Simulation summary

Compound, Case, Functional, Remark, Result
"free-standing HfO2 slab (parent phase: tetragonal P42/nmc, orientation: (100), cation layers: 8)", "indexed in a 3.6 × 3.6 × 5.2 Å basis, double-sided H2O adsorption, 5 per side per 37 Å² cell", r2SCAN on r2SCAN+rVV10 geometries, not checked against measurements; it may have no barrier to the lower form; some molecules are loosely bound and turn easily; sensitive to the arrangement of H; only metastable, magnitude of the difference between its faces' vacuum levels 0.00 eV
neutral Si–Ge bond hydrolysis in SiH2(GeH3)–GeH3 (SiGe cluster model) in water, "+3 explicit H2O, pure H2O, associative", PBE0-D3(BJ)/SMD//B3LYP-D4, "this method missed its lab check; in ωB97M-V/SMD it lies below a neighboring minimum, so is no barrier from that side", "Gibbs energy of the first transition state relative to the separated reactants (Si-O forms and 2 H transfers, 25 °C) 103.0 kJ/mol"